DFT results

Calculations on an O atom (bonded to 2 In, 1 Ga and 1 Zn at 2.04 to 2.19 Å) in InGaZnO4 quenched into the amorphous state at 3 K ps⁻¹ (defect-free, quenched sample 5) with LAK on r2SCAN geometries (remark: such values missed their lab check; a learned potential made the glass; the sign means little, as η is near 1) yield a ¹⁷O C_Q of 2.50 MHz.